Calculated properties

With GGA-PBE, we obtain for V6SnGe (Pm-3) (+3% biaxial strain in the (001) plane) an electronic density of states near the Fermi level (within about 0.2 eV) of 1.326 states/eV per atom, a strain energy per atom of 19.49 meV/atom and a direction-averaged in-plane stress σip (positive for tension) of 7.681 GPa.
Calculations on NaLiTaNbO6 (R3) (-1.6% biaxial strain in the (0001) plane) with GGA-PBE yield a relative change in the (0001) interplanar spacing of 1.013 %.
With GGA-PBE, we obtain for TiSnPt2S8 (C2/m) a volume per atom of 21.6 Å^3/atom.
With vdW-DF-cx, we obtain for Mg4ZnO5 (R-3m) (+1.5% biaxial strain in the (10-10) plane) a computed direct gap Eg,dir of 3.105 eV.